| Crystal | Space group | Case | Functional | Result |
|---|---|---|---|---|
| MgSnZn₂O₄ | Imm2 | - | rev-vdW-DF2 | cell length a 5.595 Å; cell length b 5.596 Å; unit-cell parameter c 8.443 Å; density ρ 4.244 g/cm3; mean nearest-neighbour distance 2.036 Å |
| LiMgAu8Zn2Ga4 | I4/mmm | on the lattice of LiMgRh8Zn2Ga4 | r²SCAN | mean nearest-neighbour distance 2.559 Å; average Au-site bond length (14 nearest neighbors) 2.764 Å |